Simulation summary

amorphous 4:1:1 indium-gallium-zinc oxide, O atom (bonded to 1 In, 1 Ga and 1 Zn; 3.75 Å from the defect) at an O vacancy (charge +2; the missing O was bonded to 2 In, 1 Ga and 1 Zn; nearest metals Zn at 2.2 Å, Ga at 2.3 Å, In at 2.5 Å, In at 2.5 Å and Ga at 3.2 Å); r2SCAN meta-GGA (remark: such values missed their lab check; a learned potential made the glass; includes a lasting rearrangement of the glass); ¹⁷O quadrupolar coupling constant C_Q 5.11 MHz; EFG asymmetry parameter η 0.47
aqueous equilibrium [Cu(C10H13N2O8)(H2O)]²⁻ ⇌ [Cu(C10H12N2O8)(H2O)]³⁻ + H⁺, ligand, in any protonation state: ethylenediaminetetraacetate; ωB97M-V/SMD//B3LYP-D4 with 12 explicit outer waters (remark: this method missed its lab check; the method's mean absolute error on like measurements is 1.6 log units); dissociation constant (pKa, 25 °C) 8.4; standard molar Gibbs energy of reaction at 25 °C 47.7 kJ mol⁻¹
Ru(0001) with 0.25 ML of O in hcp hollows, (2×2), band of the antisymmetric N-C stretch of CH3 bonded to N (mixed with the rock of CH3 bonded to N; the lower in wavenumber of 2 such; 2 modes per cell) at the reacting site after the step Ti(NMe2)4 → Ti(NMe2)3* + NMe2*, supercell cross-section 1.0 nm²; DFT (PBEsol) (remark: such values missed their lab check in r2SCAN+rVV10; the product may have lower forms); intensity-weighted mean harmonic frequency 1016 cm-1
hydroxylated α-Al2O3(0001), with 15.3 bridging OH per nm², reaction O-Al(iBu)2* + H2O → O-Al(iBu)(OH)* + isobutane (co-reactant's ligand exchange; following O-H* + Al(iBu)3 → O-Al(iBu)2* + isobutane; the grafted Al is bonded to one O and one OH of the surface), 1.37 nm² cell; transition-state theory on RPBE//r2SCAN+rVV10 (remark: r2SCAN+rVV10 missed its lab check on barriers); log10(r/s⁻¹) per free site from the gas at 1 Torr and 100 °C -4.9; log10(r/s⁻¹) per free site from the gas at 1 Torr and 200 °C -3.5; log10(r/s⁻¹) per free site from the gas at 1 Torr and 300 °C -2.5; log10(r/s⁻¹) per free site from the gas at 1 Torr and 400 °C -1.8; log10 surface reaction rate constant (s⁻¹, from the adsorbed state, 100 °C) 3.1; log10 surface reaction rate constant (s⁻¹, from the adsorbed state, 200 °C) 5.0